We ran r²SCAN on wurtzite BeO with Mg on 16.7% of the cation sites (stress-free, one quasi-random Be40Mg8O48 cell, lowest unconstrained path found for polarization reversal in 48 formula units) (remark: not checked against measurements) and found that its polarization switching barrier is 38.9 meV per formula unit.

We ran HSE06 on r2SCAN+rVV10 geometries on the polar Pca2₁ phase of Hf₀.₅Zr₀.₅O₂ with 12.5 cat.% Y and 6.25 cat.% Mo (fully relaxed, one Hf₁₃Zr₁₃Y₄Mo₂O₆₄ SQS, uniform switching through the tetragonal P4_2/nmc structure) (remark: not checked against measurements; the tetragonal structure is distorted) and found that its polarization switching barrier is 18.5 meV per formula unit.

When the polar Pca2₁ phase of HfO₂ with 3.12 cat.% Sc and 3.12 cat.% V (fully relaxed, one Hf₃₀ScVO₆₄ SQS, uniform switching through the tetragonal P4_2/nmc structure) is calculated with PBEsol (remark: not checked against measurements), the polarization switching barrier is 55.2 meV per formula unit, the energy offset of the reversed-polarization state from the starting state, without dopant migration is -0.7 meV per formula unit and the Ps = ΔP/2 along the c axis is 50.8 μC/cm2.

When Ti/C co-substituted wurtzite Al₀.₇₅Sc₀.₂₅N (8.33% of cation sites Ti, 8.33% of anion sites C) (stress-free, one Al₃₂Sc₁₂Ti₄C₄N₄₄ SQS, most favourable unconstrained ferroelectric reversal path identified in a cell of 48 f.u.) is calculated with PBEsol (remark: not checked against measurements), the polarization switching barrier is 61.8 meV per formula unit.

We ran PBEsol on polar orthorhombic (Pca21) ZrO2 with Nd on 6.25% of the cation sites and compensating vacancies on 1.56% of the O sites ((001) film at -2% biaxial strain, one quasi-random Zr30Nd2O63 cell, uniform polarization reversal with oxygen crossing the cation planes, through Pbcm) (remark: not checked against measurements) and found that its polarization switching barrier is 119.2 meV per formula unit, its energy offset of the reversed-polarization state from the starting state, without dopant migration is 3.3 meV per formula unit and its Ps = ΔP/2 along the c axis is 65.1 μC/cm2.

When the polar Pca2₁ phase of Hf₀.₅Zr₀.₅O₂ with 3.12 cat.% Ca and 6.25 cat.% Ta (no applied stress, one quasirandom Zr₁₅Hf₁₄Ta₂CaO₆₄ supercell, single-domain homogeneous reversal, Pbcm-mediated, O crossing from one side of the cation planes to the other) is calculated with HSE06 on r2SCAN+rVV10 geometries (remark: not checked against measurements), the polarization switching barrier is 175.5 meV per formula unit.

When wz-Al₀.₇₅Sc₀.₂₅N with Si and compensating vacancies on 6.25% and 2.08% of the cation lattice sites, respectively (ε = +2% (biaxial), (0001) film, Al₃₂Sc₁₂Si₃N₄₈ SQS supercell, collective wurtzite-to-wurtzite inversion via the layered-hexagonal geometry) is calculated with r²SCAN (remark: not checked against measurements), the polarization switching barrier is 181.3 meV per formula unit, the energy offset of the reversed-polarization state from the starting state, without dopant migration is 0.6 meV per formula unit and the Ps = ΔP/2 along the c axis is 105.7 μC/cm2.

When wurtzite AlN co-doped with Mg (8.33% of cation sites) and Zr (8.33% of cation sites) ((0001)-oriented film at -2% biaxial strain, single Al₄₀Mg₄Zr₄N₄₈ special quasirandom structure, lowest unconstrained polarization-switching path found for 48 formula units) is calculated with LDA (remark: not checked against measurements), the polarization switching barrier is 92.1 meV per formula unit.

We ran PBEsol on wurtzite GaN co-doped with Zn (16.7% of cation sites) and Ti (16.7% of cation sites) (ε = -2% (biaxial), (0001) film, Ga₃₂Zn₈Ti₈N₄₈ SQS supercell, collective wurtzite-to-wurtzite inversion via the layered-hexagonal geometry) (remark: not checked against measurements) and found that its polarization switching barrier is 489.3 meV per formula unit, its energy offset of the reversed-polarization state from the starting state, without dopant migration is -0.2 meV per formula unit and its Ps = ΔP/2 along the c axis is 138.6 μC/cm2.

We ran HSE06 on r2SCAN+rVV10 geometries on the polar Pca2₁ phase of Hf₀.₅Zr₀.₅O₂ with 6.25 cat.% La and 6.25 cat.% Ta (Hf₁₄Zr₁₄La₂Ta₂O₆₄ SQS (one configuration), (001) film strained biaxially by 0%, collective polarization reversal, o-t-o path) (remark: not checked against measurements; probably an upper bound) and found that its polarization switching barrier is 41.5 meV per formula unit.

We ran r2SCAN+rVV10 on polar orthorhombic (space group No. 29) Hf₀.₅Zr₀.₅O₂ with Sr on 3.12% of cation sites, compensating V_O on 1.56% and uncompensated V_O on 1.56% of O sites (zero stress, single Zr₁₆Hf₁₅SrO₆₂ SQS cell, homogeneous polarization switching with polar and spacer layers interchanged) (remark: not checked against measurements) and found that its polarization switching barrier is 52.3 meV per formula unit, its energy offset of the reversed-polarization state from the starting state, without dopant migration is 23.2 meV per formula unit and its Ps = ΔP/2 along the c axis is 47.8 μC/cm2.

We ran r²SCAN on polar orthorhombic (Pca21) HfO₂ with Gd on 6.25% of the cation sites and F on 3.12% of the anion sites (no applied stress, one quasirandom Hf₃₀Gd₂O₆₂F₂ supercell, single-domain homogeneous reversal, Pbcm-mediated, O crossing from one side of the cation planes to the other) (remark: not checked against measurements) and found that its polarization switching barrier is 180.9 meV per formula unit, its energy offset of the reversed-polarization state from the starting state, without dopant migration is 6.8 meV per formula unit and its Ps = ΔP/2 along the c axis is 68.1 μC/cm2.